Within r²SCAN, alpha-Sr$_{2}$GeN$_{2}$ is found to have an average Bader volume of Sr of 18.0 Å^3, an average Bader volume of Ge of 20.2 Å^3 and an average Bader volume of N of 18.5 Å^3. orthorhombic Na$_{2}$NiSe$_{2}$ (space group Cmc2$_{1}$) was studied in r²SCAN, where its energy separation between the two highest valence bands equals 0.01 eV. Within r²SCAN, tetragonal Hf$_{2}$RuIr (space group P4/mmm) is found to have a mean imaginary part of the interband dielectric function from 800 to 2500 nm of 24. Ba2AlGe2 (space group Ibam) was studied in r²SCAN, where its spectral reflectance R(λ) at 450 nm equals 36 %, its spectral reflectance R(λ) at 550 nm equals 37 %, its spectral reflectance R(λ) at 633 nm equals 39 % and its spectral reflectance R(λ) at 650 nm equals 40 %. Within r²SCAN, LaPdGa2 (space group R-3m) is found to have an abs. cross section per particle volume (small sphere in water, 400–700 nm) of 23 μm²/μm³ and an abs. cross section per particle volume (small sphere in water, 700–1350 nm) of 6.6 μm²/μm³. tetragonal HfNi$_{12}$Zn$_{3}$ (space group P4/mmm) was studied in r²SCAN, where its average Bader volume of Hf equals 11.7 Å^3, its average Bader volume of Ni equals 11.6 Å^3 and its average Bader volume of Zn equals 10.5 Å^3. SrZrBr6 (space group C2/m) was studied in r²SCAN+rVV10, where its E$_{f}$ equals -1.86 eV per atom. tetragonal La$_{4}$ZnAl$_{3}$ (space group P4/mmm) was studied in r²SCAN, where its mean Bader charge on lanthanum atoms equals 1.11 e, its mean Bader charge on zinc atoms equals -1.05 e and its mean Bader charge on aluminum atoms equals -1.13 e. Within r²SCAN+rVV10, orthorhombic KTlSe$_{3}$ (space group Cmc2$_{1}$) is found to have an average Bader volume of K of 20.6 Å^3, an average Bader volume of Tl of 31.3 Å^3 and an average Bader volume of Se of 31.2 Å^3. CoNiSi4 (space group R-3m) was studied in r²SCAN, where its shear modulus G equals 87.7 GPa, its E equals 228 GPa, its Poisson ratio equals 0.30, its volumetric mass density equals 5.03 g/cm3, its bulk modulus under hydrostatic loading equals 188 GPa and its universal anisotropy index A^U equals 0.67. monoclinic Zr$_{10}$C$_{9}$ (space group C2/c) was studied in r²SCAN, where its intraband plasma frequency equals 2.38 eV, its root-mean-square Fermi velocity equals 3.67 ×10⁵ m/s, its ρλ equals 35.6 ×10⁻¹⁶ Ω m², its lowest Drude plasma frequency equals 2.06 eV, its maximum plasma frequency equals 2.76 eV and its ρλ along the most favorable axis equals 27.5 ×10⁻¹⁶ Ω m². monoclinic SbPO$_{2}$Cl$_{6}$ (space group P2$_{1}$/c) was studied in r²SCAN+rVV10, where its average Bader volume of Sb equals 11.2 Å^3, its average Bader volume of P equals 4.0 Å^3, its average Bader volume of O equals 15.1 Å^3 and its average Bader volume of Cl equals 31.8 Å^3. Within r²SCAN, Li$_{4}$Al$_{3}$Ge$_{3}$O$_{12}$I sodalite is found to have an average Bader volume of Li of 3.5 Å^3, an average Bader volume of Al of 3.5 Å^3, an average Bader volume of Ge of 7.9 Å^3, an average Bader volume of O of 18.5 Å^3 and an average Bader volume of I of 61.4 Å^3. Within r²SCAN+rVV10, NaLiCeCl6 (space group P-31c) is found to have a calculated minimum direct band gap of 1.83 eV. Ce3PdPt2InSn2 (space group Amm2) was studied in r²SCAN, where its occupation n_5s per Sn atom equals 1.3, its centroid of the occupied Sn 5s PDOS (E$_{F}$ = 0) equals -7.61 eV, its occupation n_5p per Sn atom equals 2.7 and its centroid of the occupied Sn 5p PDOS (E$_{F}$ = 0) equals -2.73 eV. trigonal LiAc$_{3}$Fe$_{2}$O$_{9}$ (space group P$\bar{3}$m1) was studied in r²SCAN+U, where its intraband plasma frequency equals 1.18 eV, its root-mean-square Fermi velocity equals 2.95 ×10⁵ m/s, its ρλ equals 107 ×10⁻¹⁶ Ω m², its lowest Drude plasma frequency equals 0.92 eV, its maximum plasma frequency equals 1.30 eV and its ρλ along the most favorable axis equals 89.7 ×10⁻¹⁶ Ω m².